Simulation summary

When the reaction Ru(cymene)(chd)(g) + 5/2 CH3OH(g) → Ru(s) + 8 C2H4(g) + 5/2 CO(g) (chd: 1,3-cyclohexadiene, cymene: p-cymene) is calculated with RPBE//rev-vdW-DF2 (remark: this method missed its lab check, putting depositions too far uphill), the E_elec(products) − E_elec(reactants) is 4.64 eV, the thermodynamic driving force as ΔG of reaction at 200 °C, each gas at 1 bar is -1.68 eV, the thermodynamic driving force as ΔG of reaction at 300 °C, each gas at 1 bar is -2.84 eV and the thermodynamic driving force as ΔG of reaction at 400 °C, each gas at 1 bar is -4.00 eV.

We ran rev-vdW-DF2 on the reaction 3 MoO2Cl2(g) + 4 CO(g) → Mo(s) + 2 MoOCl3(g) + 4 CO2(g) (remark: this method missed its lab check, putting depositions too far uphill) and found that its E_elec(products) − E_elec(reactants) is -2.40 eV, its thermodynamic driving force as ΔG of reaction at 200 °C, each gas at 1 bar is -1.30 eV, its thermodynamic driving force as ΔG of reaction at 300 °C, each gas at 1 bar is -1.12 eV and its thermodynamic driving force as ΔG of reaction at 400 °C, each gas at 1 bar is -0.95 eV.